First-principles data

r²SCAN+rVV10 predicts that C10H10Cu3N4O12 in P2_1/c, #14 has a saturation magnetisation μ_0M_s of 0.033 T.

r²SCAN+rVV10 gives TlCrSnTe4 in Pm, #6 a maximum integrated spin magnetization within an atomic sphere of 3.12 μB.